First-principles data

F adatom on Co(0001) with 1 ML of fcc-site H, coverage 1.19 per nm² by rev-vdW-DF2 (remark: at best metastable, as a reacted form is lower in r2SCAN+rVV10) => shortest bond from adsorbate F to surface Co 2.09 angstrom